First-principles data

| formula | symmetry | system | functional | remark | result |
|---|---|---|---|---|---|
| Ba₂ZnIn₃ | Cm | - | DFT (r2SCAN) | - | electron-phonon coupling strength 0.44; Σλ_ν/λ for the three lowest phonon branches (ν = 1–3) 27 %; superconducting transition temperature 0.32 K; Tc (anisotropic) 0.33 K; superconducting transition temperature from the McMillan formula 0.36 K; superconducting transition temperature from the Allen–Dynes formula 0.37 K |
| Sr₂O(CN₂) | R-3m | - | DFT (r2SCAN) | - | root-mean-square displacement of nitrogen along the c axis at 298 K 0.087 Å; N RMS displacement ⊥ c at 298 K 0.120 Å |
| MgB₂C₂ | Pnnm | n-type carriers | r2SCAN+SOC | - | peak thermoelectric power factor per relaxation time at 300 K for a thermopower magnitude of 100 μV/K or more 17 ×10¹⁰ W/(m K² s) |
| monoclinic Lu₂O₃ | - | - | DFT (r2SCAN) | - | vibrational frequency with the highest IR intensity 294 cm^-1; integrated IR intensity (strongest peak) 906 km/mol; sum of IR intensities 3795 km/mol; highest LO frequency of the IR-active modes 643 cm^-1 |
| blue gold (AuIn₂) | - | 300 K | DFT (r2SCAN) | - | 100 × F_cubic/F_harmonic at classical thermal displacements 27; four-phonon share of heat-carrying phonon scattering in per cent 14; percentage of lattice thermal conductivity from wave-like tunnelling 3 |
| HgSnS | P3m1 | - | r2SCAN+rVV10 | - | calculated Eg 0.5 eV |
| Ag₃SiP₇ | P2₁/m | - | HSE06+SOC | - | relaxation-time-normalized electrical conductivity of the undoped crystal along its most conductive axis at 600 K 0.00075 ×10¹⁸ per Ω m s; relaxation-time-normalized electrical conductivity of the undoped crystal along its most conductive axis at 900 K 0.031 ×10¹⁸ per Ω m s; second-largest principal value of intrinsic σ/τ at 600 K 0.00064 ×10¹⁸ per Ω m s; second-largest principal value of intrinsic σ/τ at 900 K 0.025 ×10¹⁸ per Ω m s; electrical conductivity divided by relaxation time (undoped, third-best conducting axis, 600 K) 0.00038 ×10¹⁸ per Ω m s; electrical conductivity divided by relaxation time (undoped, third-best conducting axis, 900 K) 0.017 ×10¹⁸ per Ω m s |
| Y3NiAl3Ge2 | P-62m | - | DFT (r2SCAN) | - | √⟨u²⟩ per Cartesian component for Y at 0 K 0.037 Å; √⟨u²⟩ per Cartesian component for Ni at 0 K 0.046 Å; √⟨u²⟩ per Cartesian component for Al at 0 K 0.053 Å; √⟨u²⟩ per Cartesian component for Ge at 0 K 0.040 Å |
| Cs₃SbS₄ | Pnma | - | r2SCAN+rVV10 | - | √⟨u²⟩ per Cartesian component for Cs at 298 K 0.180 Å; √⟨u²⟩ per Cartesian component for Sb at 298 K 0.135 Å; √⟨u²⟩ per Cartesian component for S at 298 K 0.168 Å |
| Na₂MgSiO₄ | Pc | 600 K | DFT (r2SCAN) | - | lattice contribution to the thermal conductivity parallel to a 3.1 W/m·K; b-axis lattice thermal conductivity 2.7 W/m·K; lattice part of the thermal conductivity along c 3.5 W/m·K |
| ordered Mg₀.₅Zn₀.₅S | I-42d | 300 K | DFT (r2SCAN) | - | lattice thermal conductivity (kL) 15 W/m·K; lattice thermal conductivity without isotope scattering 15 W/m·K; lattice thermal conductivity at a crystallite size of 100 nm 6.1 W/m·K; lattice thermal diffusivity 8.5 mm²/s; constant-volume heat capacity 1.74 MJ/(m³ K); specific-heat-weighted anharmonic phonon linewidth in percent of frequency 1.0 |
| Na₂LiAlP₂ | Cmce | n-type carriers | HSE06+SOC | - | thermoelectric power (TEP) at 900 K with doping of 1e+18 per cubic centimetre -679 uV/K; thermoelectric power (TEP) at 900 K with doping of 1e+19 per cubic centimetre -481 uV/K; thermoelectric power (TEP) at 900 K with doping of 1e+20 per cubic centimetre -285 uV/K; thermoelectric power (TEP) at 900 K with doping of 1e+21 per cubic centimetre -114 uV/K |
| Pb₉(ClO₄)₂F₁₆ | R-3 | - | hybrid DFT (HSE06) | - | electronic dielectric constant 2.91; n 1.71; Δn 0.002; electronic zero-frequency reflectivity R(0) 0.068; electronic contribution to the polarizability 52.9 Å³ per formula unit |
| Sr₃TeS₂ | P-3m1 | 300 K | r2SCAN+rVV10 | - | median phonon MFP for thermal transport 26 nm; median group speed of heat-conducting phonon modes 2.1 km/s; τ_median of heat-conducting phonons 12 ps |
| Tb₃GaO₆ | Cmc2₁ | 600 K | DFT (r2SCAN) | - | lattice thermal conductivity (kL) 3.0 W/m·K; lattice thermal conductivity without isotope scattering 3.0 W/m·K; lattice thermal conductivity at a crystallite size of 100 nm 2.3 W/m·K; lattice thermal diffusivity 1.0 mm²/s; constant-volume heat capacity 2.89 MJ/(m³ K); specific-heat-weighted anharmonic phonon linewidth in percent of frequency 4.1 |
| Ba₃CuTa₂O₉ | C2/m | - | DFT (r2SCAN) | has imaginary modes | frequency of the most unstable phonon mode -26 cm^-1; highest phonon frequency ω_max 823 cm^-1; highest Γ-point LO phonon wavenumber 816 cm^-1 |